Calculated properties

Task: estimate the rigid-ion Morse (force field) result for zircon (ZrSiO4) (+2% equibiaxial strain in (110), other strain components zero).
Answer: energy difference ΔE with respect to the unstrained lattice 14.40 meV/atom and average in-plane stress (tensile positive) 10.06 GPa

Q: What does SevenNet-l3i5 (machine-learned potential) give for Cs2SrPb2Se4 [C2/m] (-1.5% biaxial strain in the (001) plane)?
A: The energy difference ΔE with respect to the unstrained lattice is 1.831 meV/atom and the average in-plane stress (tensile positive) is -0.515 GPa.